Formula  Symmetry  System  Functional  Remark  Spin-up residual resistivity (spin parallel to the initial moments) [μΩ-cm]  Spin-resolved residual resistivity for spin opposite to the starting magnetization [μΩ-cm]
tetragonal Al-V compound Al3V  I4/mmm, tetragonal  atomic site-swapping disorder, D0₂₂ lattice, degree of long-range order 0.75 (1 ordered, 0 fully disordered), ferromagnetically initialized, without thermal displacements, directional average  r2SCAN + Kubo-Greenwood on PBEsol geometries  not checked against measurements; unreliable and perhaps mostly an artifact, as the method gives even the perfect crystal a sizable resistivity; the host has few or slow carriers, so it may be off severalfold; some moments ended antiparallel, which may not be the lowest order; this functional tends to overestimate metals' moments  540  560
cubic Mo  Im-3m, cubic  random substitution of molybdenum by manganese, c = 12.0/100 per lattice site, FM starting guess, static ions, averaged over current directions  PBEsol + Kubo-Greenwood  functionals differ widely on it; from only two cells  80  7.6
tetragonal Ru-Al compound Ru2Al3  I4/mmm, tetragonal  atomic site-swapping disorder, S = 0.75 on a scale from 0 (random) to 1 (ordered), ferromagnetic start, no lattice vibrations, directional average  r2SCAN + Kubo-Greenwood on PBEsol geometries  not checked against measurements; the true value may be far higher, owing to localization; some moments ended antiparallel, which may not be the lowest order; this functional tends to overestimate metals' moments; relaxed without spin  640  660
Al3Ti  I4/mmm  randomly placed Ti atoms on Al sites, D022 structure, 3.1 per 100 lattice sites, or 4% of the Al sites, begun with parallel moments, atoms at rest, averaged over directions  LDA + Kubo-Greenwood on PBEsol geometries  relaxed without spin  160  160